monoclinic Sr2AlInSn3 in C2/m, superlattice with a 2 + 2 repeat by DFT (PBEsol) → mean atomic volume 28 Å^3/atom
rhombohedral Ca2La2Zn2Al in R-3m, superlattice with a 2 + 2 repeat by HISS → mean atomic volume 30 Å^3/atom
hexagonal ordered AgAl0.5Ga0.5O2 in P-6m2, superlattice with a 2 + 2 repeat by r2SCAN meta-GGA → mean atomic volume 12 Å^3/atom
Pb3SnSe4 in Pmm2 by r2SCAN meta-GGA → mean atomic volume 29 Å^3/atom
orthorhombic IrCd2Sn2 in Aea2, superlattice with a 1 + 1 repeat by DFT (PBEsol) → mean atomic volume 23 Å^3/atom
tetragonal CoInSn in P4/mbm, superlattice with a 1 + 1 repeat by MACE-MPA-0 (machine-learned potential) → mean atomic volume 19 Å^3/atom
ZrTi2NiSi4 in Pm by r2SCAN meta-GGA → mean atomic volume 16 Å^3/atom
Ba4SeSTe2 in Pmm2 by HSE06 hybrid DFT → mean atomic volume 39 Å^3/atom